Computed values

MoSi2 (molybdenum silicide) (space group Pnma), (001) surface, 8.4 Å slab by r2SCAN+SOC => density of states N(E) averaged over approximately EF ± 0.2 eV 0.225 states/eV per atom
CaRh2GaGe (space group I4mm), (100) surface, 6.2 Å film by DFT-HSE06 => density of states N(E) averaged over approximately EF ± 0.2 eV 0.465 states/eV per atom
Ir-Ni compound Ir8Ni (space group I4/mmm), (100) surface, 8.1 Å slab by DFT-r2SCAN => density of states N(E) averaged over approximately EF ± 0.2 eV 1.201 states/eV per atom
Ta-Au-Al compound Ta2AuAl (space group P4mm), (110) surface, 10.1 Å slab by WC => density of states N(E) averaged over approximately EF ± 0.2 eV 0.649 states/eV per atom
NbNiSn (space group F-43m), (110) surface, 6.3 Å film by DFT-r2SCAN => density of states N(E) averaged over approximately EF ± 0.2 eV 0.551 states/eV per atom
AgAl8 (space group I4/mmm) by r2SCAN+SOC => density of states N(E) averaged over approximately EF ± 0.2 eV 0.308 states/eV per atom
Ti4SiC2Sb (space group P-6m2) by vdW-DF => density of states N(E) averaged over approximately EF ± 0.2 eV 0.535 states/eV per atom
LaIrPtSi2 (lanthanum iridium platinum silicide) (space group P4/nmm), (100) surface, 6.3 Å slab by DFT-HSE06 => density of states N(E) averaged over approximately EF ± 0.2 eV 0.410 states/eV per atom
V4SiSe8 (space group F-43m), (001) surface, 5.0 Å slab by DFT-PBEsol => density of states N(E) averaged over approximately EF ± 0.2 eV 0.588 states/eV per atom, spin polarization near the Fermi level -71.76 %, maximum atom-resolved spin moment 0.483 Bohr magnetons
Ni2As (nickel arsenide) (space group Fm-3m) by BLYP => density of states N(E) averaged over approximately EF ± 0.2 eV 0.856 states/eV per atom, mean Fermi velocity ⟨vF⟩ 4.415 10⁵ m/s
Hf-Al-Pb compound Hf5AlPb2, thin (101)-oriented layer, ≈7 Å thick, Pb → Bi substitution at the outermost Pb sites by TM => density of states N(E) averaged over approximately EF ± 0.2 eV 0.947 states/eV per atom
Ti-Co-Zn compound Ti4CoZn3 (space group P4/mmm), (110) surface, 10.7 Å slab by DFT-PBEsol => density of states N(E) averaged over approximately EF ± 0.2 eV 0.898 states/eV per atom, spin polarization near the Fermi level 3.13 %, maximum atom-resolved spin moment 0.868 Bohr magnetons
RuAgCu2, (11-20) film, about 8 Å thick, with Pt for the outermost Ag by DFT-r2SCAN => density of states N(E) averaged over approximately EF ± 0.2 eV 0.739 states/eV per atom
Y-Co-Zn compound Y2CoZn (space group P4/mmm) by DFT-PBEsol => density of states N(E) averaged over approximately EF ± 0.2 eV 0.694 states/eV per atom, mean Fermi velocity ⟨vF⟩ 4.215 10⁵ m/s, spin polarization near the Fermi level 1.55 %, Voigt–Reuss–Hill shear modulus 36.90 GPa, Young's modulus (Voigt–Reuss–Hill average) 95.43 GPa, elastic constant C11 137.5 GPa
Sc2SeS (space group R3m), (11-20) surface, 5.5 Å slab by DFT-HSE06 => density of states N(E) averaged over approximately EF ± 0.2 eV 0.466 states/eV per atom
LaO3 (lanthanum oxide) (space group Cmcm) by r2SCAN-L => density of states N(E) averaged over approximately EF ± 0.2 eV 0.177 states/eV per atom
Co2AsTe2 (space group P63/mmc), two-dimensional (2D) nanosheet, 1L by HSE06+D3(BJ) => density of states N(E) averaged over approximately EF ± 0.2 eV 0.159 states/eV per atom
Hf3Pd2NiGaAl2, thin (010)-oriented layer, ~12 Å slab cut parallel to {10-10} of the hexagonal parent structure, with Au occupying the outermost Pd sites by DFT-r2SCAN => density of states N(E) averaged over approximately EF ± 0.2 eV 0.518 states/eV per atom
PdIn, (001) film, about 10 Å thick by DFT-r2SCAN => density of states N(E) averaged over approximately EF ± 0.2 eV 0.326 states/eV per atom
Hf2TiCrC4 (hafnium titanium chromium carbide) (space group C2/m), (010) surface, 6.3 Å slab by DFT-r2SCAN => density of states N(E) averaged over approximately EF ± 0.2 eV 0.375 states/eV per atom, spin polarization near the Fermi level 8.34 %, maximum atom-resolved spin moment 1.517 Bohr magnetons
Sc2BiS (scandium bismuth sulfide) (space group R-3m), (11-20) surface, 3.8 Å slab by r2SCAN+SOC => density of states N(E) averaged over approximately EF ± 0.2 eV 0.722 states/eV per atom
Sc-Ag-Ga compound ScAgGa (space group P-62m) by DFT-PBEsol => density of states N(E) averaged over approximately EF ± 0.2 eV 0.468 states/eV per atom
Y-Pd-Cu compound Y5PdCu4 (space group P4/mmm), (110) surface, 7.3 Å slab by DFT-HSE06 => density of states N(E) averaged over approximately EF ± 0.2 eV 0.653 states/eV per atom
TiNi2Si2 (space group P4/nmm) by DFT-PBEsol => density of states N(E) averaged over approximately EF ± 0.2 eV 0.593 states/eV per atom